S5Sc2Zn2 (P-3m1) by vdW-DF-C09 → bulk elastic modulus 61 GPa
Pb3SSe2 (P-3m1) by MACE-MPA-0 (machine-learned potential) → bulk elastic modulus 45 GPa
cubic perovskite I3PbRb by PBE → bulk elastic modulus 15 GPa
As2BaPt2Sr (P-3m1) by PET-OMAD-S (machine-learned potential) → bulk elastic modulus 72 GPa
Ba2AlTaO6 (P4/mmm) by PBE → bulk elastic modulus 155 GPa
Ge5PbSi4 (R3m) by PET-OMat-S (machine-learned potential) → bulk elastic modulus 60 GPa
B4GaN3P2 (R3m) by GFN1-xTB (tight binding) → bulk elastic modulus 191 GPa
GeHf2N4 (P2_1/m) by SevenNet-l3i5 (machine-learned potential) → bulk elastic modulus 125 GPa
GeS2SiZr2 (P-4m2) by PBEsol → bulk elastic modulus 137 GPa
BeCd2Se3 (P3m1) by LDA → bulk elastic modulus 64 GPa
Nb2S3Te (Pmn2_1) by PBE+D3(BJ) → bulk elastic modulus 47 GPa
FeAs2 (Pnnm) by PET-MAD-S 1.6 (machine-learned potential) → bulk elastic modulus 137 GPa